Computed values

- reaction intermediate of TaH₂Cl₃ + BH₃ → TaH₃Cl₂ + BH₂Cl (ligand exchange, gas phase), spin multiplicity 1, containing both the breaking and the forming bonds: ωB97X-D3(BJ) d(B–Cl) for the bond formed by the reaction 1.88 Å, MBO(B–Cl) for the bond formed during the reaction 0.90
- an intermediate of the gas-phase ligand exchange NbH2Cl3 + BH3 → NbH3Cl2 + BH2Cl, singlet, with both the old and the new bonds: ωB97X-D3(BJ) d(B–Cl) for the bond formed by the reaction 1.92 Å, MBO(B–Cl) for the bond formed during the reaction 0.83